Simulation summary

Ni2Zr5 [C2/c, No. 15] by r2SCAN+rVV10 => density of states within about 0.4 eV of the Fermi energy 1.070 states/eV per atom